Computed values

Task: estimate the DFT-HSE06 result for the (100) facet of Ba₂CaS₃ (barium calcium sulfide) in Immm, #71 (slab thickness = 8.6 Å).
Answer: ionisation energy 4.61 eV

Task: estimate the WC result for the (112̄0) facet of Ba₂NH in P3̄m1, #164 (slab thickness = 5.8 Å).
Answer: ionisation energy 1.98 eV

Task: estimate the r2SCAN-L result for the (112̄0) facet of CsClF₆ in R3̄, #148 (slab thickness = 15.8 Å).
Answer: ionisation energy 7.91 eV

Task: estimate the HSEsol result for a freestanding sheet of CuAsF₅ in C2/c, #15 (N = 2 layers) (remark: not the ground state).
Answer: ionisation energy 9.51 eV

Task: estimate the r2SCAN+D3(BJ) result for the (010) surface of Mg2CdZnSe4 in Cm (4.2 Å film).
Answer: ionisation energy 6.42 eV

Task: estimate the r2SCAN+D3(BJ) result for the (100) facet of Ag₂Ga₂SSe₃ in C2, #5 (slab thickness = 10.9 Å).
Answer: ionisation energy 6.34 eV

Task: estimate the r2SCAN+rVV10 result for a freestanding sheet of Ge₆SnSe₈ in R3̄, #148 (1-layer slab).
Answer: ionisation energy 5.64 eV

Task: estimate the DFT-HSE06 result for the (001) facet of EuH₂ (europium hydride) in Pnma, #62 (slab thickness = 13.8 Å).
Answer: ionisation energy 2.65 eV

Q: What does r2SCAN+rVV10 give for the (110) surface of Ga2GeTe in I-42d (8.4 Å film)?
A: The ionisation energy is 4.86 eV.

Q: What does HSEsol give for the (110) facet of Tl₂Pd₃Se₄ (thallium palladium selenide) in Fmmm, #69 (slab thickness = 10.8 Å)?
A: The ionisation energy is 5.38 eV.

Task: estimate the DFT-HSE06 result for the (11-20) surface of CsLaTe2 in R-3m (9.4 Å film).
Answer: ionisation energy 4.70 eV

Q: What does HSE12s give for the (100) facet of Ga₂BN₃ in Imm2, #44 (slab thickness = 4.4 Å)?
A: The ionisation energy is 6.12 eV.

Q: What does HSE12s give for the (100) surface of KNaLaNbO5 in P4/nmm (11.5 Å film)?
A: The ionisation energy is 5.30 eV.

Q: What does DFT-HSE06 give for the (101) surface of La2PdO2 in I4/mmm (11.3 Å film)?
A: The ionisation energy is 2.00 eV.

Task: estimate the HSE12s result for the (100) facet of RbCu₂I₃ (rubidium copper iodide) in Pnma, #62 (slab thickness = 13.9 Å).
Answer: ionisation energy 5.63 eV

Task: estimate the HSEsol result for the (010) facet of BaBi₂O₆ (barium bismuth oxide) in Fddd, #70 (slab thickness = 6.1 Å).
Answer: ionisation energy 7.35 eV

Q: What does DFT-PBEsol give for Fe substituting for Ga (next to 1 In, 1 S and 2 Se) in a sheet of InGa3Se3S (1 in 12)?
A: The ionisation energy is 5.05 eV.

Task: estimate the r2SCAN+D3(BJ) result for a freestanding sheet of Pd₃V₂S₈ (palladium vanadium sulfide) in P3̄m1, #164 (1-layer slab).
Answer: ionisation energy 7.15 eV

Q: What does DFT (LDA) give for the (101̄0) facet of Sr₂MgS₃ (strontium magnesium sulfide) in P3̄m1, #164 (slab thickness = 10.5 Å)?
A: The ionisation energy is 4.32 eV.

Task: estimate the DFT-r2SCAN result for a freestanding sheet of ordered GeSe₀.₇₅Te₀.₂₅ in P2₁/m, #11 (N = 2 layers).
Answer: ionisation energy 4.75 eV

Task: estimate the DFT-r2SCAN result for the (112̄0) facet of Rb₂LiRhBr₆ (rubidium lithium rhodium bromide) in P3̄m1, #164 (slab thickness = 14.5 Å).
Answer: ionisation energy 6.02 eV

Q: What does DFT (LDA) give for the (111) facet of antifluorite Mg₂C (slab thickness = 15.7 Å)?
A: The ionisation energy is 2.85 eV.

Task: estimate the MS-PBEl result for the (010) facet of Li₅ReN₄ (lithium rhenium nitride) in Pmmn, #59 (slab thickness = 13.4 Å).
Answer: ionisation energy 3.98 eV

Task: estimate the DFT (LDA) result for the (110) facet of CaAg₂TeSe₄ in Imma, #74 (slab thickness = 5.7 Å).
Answer: ionisation energy 5.26 eV

Q: What does DFT (LDA) give for the (100) surface of Li2BaSiTe4 in I-42m (3.7 Å film)?
A: The ionisation energy is 5.44 eV.

Task: estimate the PBEsol+D3 result for a freestanding sheet of GaSF in Pnnm, #58 (N = 3 layers).
Answer: ionisation energy 8.49 eV

Task: estimate the rev-vdW-DF2 result for a sheet of HfZr3S8 in R-3m (3 layers).
Answer: ionisation energy 6.55 eV

Task: estimate the r2SCAN+D3(BJ) result for a freestanding sheet of Sc₂CF₂ in R3̄m, #166 (N = 3 layers).
Answer: ionisation energy 5.05 eV

Task: estimate the r2SCAN+D3(BJ)-ATM+SOC result for the (11-20) surface of Al2PSb in R3m (8.2 Å film).
Answer: ionisation energy 5.28 eV

Q: What does TM give for the (100) facet of KLiS (potassium lithium sulfide) in P4/nmm, #129 (slab thickness = 12.8 Å)?
A: The ionisation energy is 4.09 eV.

Q: What does HSEsol give for the (112̄0) facet of CaZnOS in P6₃mc, #186 (slab thickness = 3.7 Å)?
A: The ionisation energy is 6.33 eV.

Q: What does SG4 give for the (112̄0) facet of ZnGaAsS in R3m, #160 (slab thickness = 13.7 Å)?
A: The ionisation energy is 5.16 eV.